Simulation summary

1. gaseous Ni(allyl)⁺, singlet, cation of: (allyl)nickel: ωB97X-D3(BJ) length of the shortest bond between central Ni and ligand C 1.965 angstrom, maximum centre-to-ligand Ni–C distance 1.988 angstrom
2. gaseous NiCpF⁻, doublet, anion of: (cyclopentadienyl)fluoronickel: ωB97X-D3(BJ) length of the shortest bond between central Ni and ligand C 2.039 angstrom, maximum centre-to-ligand Ni–C distance 2.672 angstrom, r(Ni-F) 1.846 angstrom, Cp–Ni–F bond angle 157 degrees
3. gaseous Ni(CO)3(CNMe), name: tricarbonyl(methyl isocyanide)nickel: ωB97X-D3(BJ) length of the shortest bond between central Ni and ligand C 1.825 angstrom, maximum centre-to-ligand Ni–C distance 1.900 angstrom, C-Ni-C bond angle (min.) 108 degrees, largest C–Ni–C bond angle 110 degrees
4. gaseous Ni(EtCp)H⁺, doublet, cation of: (ethylcyclopentadienyl)hydridonickel: ωB97X-D3(BJ) length of the shortest bond between central Ni and ligand C 2.018 angstrom, maximum centre-to-ligand Ni–C distance 2.173 angstrom, r(Ni-H) (center to ligand) 1.467 angstrom, EtCp-Ni-H angle 115 degrees